Within HSE06 + spin-orbit coupling, free carriers (electrons) in Ca3Sn2O7 in Cmcm is found to have a S (600 K, doping 1e+18 cm⁻³) of -473 μV K⁻¹, a S (600 K, doping 1e+19 cm⁻³) of -278 μV K⁻¹ and a S (600 K, doping 1e+20 cm⁻³) of -110 μV K⁻¹.
Within r2SCAN meta-GGA, YNbO4 in P2/c (at 300 kelvin) is found to have a frequency at 50% cumulative lattice thermal conductivity of 85 cm-1 and a frequency at 90% cumulative lattice thermal conductivity of 284 cm-1.
Within r2SCAN meta-GGA, MgAlON in Pca21 is found to have a phonon free energy at 50 K of 87 meV/atom, a phonon free energy at 100 K of 86 meV/atom, a phonon free energy at 200 K of 82 meV/atom, a phonon free energy at 298 K of 72 meV/atom, a phonon free energy at 600 K of 11 meV/atom and a phonon free energy at 1000 K of -124 meV/atom.
Co2P2O7 in P-1 was studied in r2SCAN+U (remark: has imaginary modes; without LO-TO splitting), where its highest optical phonon frequency at Γ equals 1136 cm-1.
Within r2SCAN+rVV10, CoCrS2 in P-4m2 (at 600 K) is found to have a median speed of heat-carrying phonons along the lowest-κ direction of 1.1 km/s and a median phonon scattering time for heat-carrying modes in the direction of poorest heat conduction of 23 ps.
CaSc2S4 in Pnma (at 600 kelvin) was studied in r2SCAN meta-GGA, where its median speed of heat-carrying phonons along the lowest-κ direction equals 2.1 km/s and its median phonon scattering time for heat-carrying modes in the direction of poorest heat conduction equals 2.7 ps.
Cs2LiY(BH4)6 in Fm-3 was studied in r2SCAN meta-GGA, where its electronic contribution to the dielectric constant equals 2.82, its ε_0 − ε_∞ equals 8.22, its RI equals 1.68, its birefringence equals 0.000, its optical reflectivity at photon energies below E_g equals 0.064 and its clamped-ion polarisability equals 30.8 Å³ per formula unit.
Within r2SCAN+rVV10 and r2SCAN, SrLaPSe in R3m (remark: signs depend on the cell's orientation) is found to have a piezoelectric tensor component e15 of -0.21 C/m2, a piezoelectric tensor component e22 of 0.13 C/m2, a piezoelectric tensor component e31 of -0.04 C/m2 and a piezoelectric tensor component e33 of 0.04 C/m2.